Ba3Fe3TaSi2O14 (P321), at 600 K by r²SCAN+U -> lattice contribution to the thermal conductivity along a within one grain of size 100 nm 1.1 W/mK, intragranular κ_lat along the b axis (grain size 100 nm) 1.1 W/mK, lattice contribution to the thermal conductivity along c within one grain of size 100 nm 1.5 W/mK